DFT results

Q: What does r²SCAN+rVV10 give for the reaction Si-CH3 + NH3 → Si-NH2 + CH4 of one molecule with one Si-CH3 bond in amorphous SiCN:H dielectric whose H atomic fraction is 39% (represented by Si36N22C28H54) (at one 1.85 Å bond picked for a low product, with the attacked Si bonded to 2 N and 2 C, and the leaving C to 3 H and 1 Si at angles of 108°, 110° and 114° to the bond, with the molecule beside it, before it reacts) (remark: the glass is a bond-switching model)?
A: The interatomic distance from the attacked Si center to the leaving-group C is 1.85 Å, the Si···N separation of the attacked centre and the guest molecule's N is 5.41 Å, the distance of the transferred hydrogen atom from the molecule's nitrogen atom is 1.02 Å and the distance between the leaving C and the transferred H is 3.57 Å.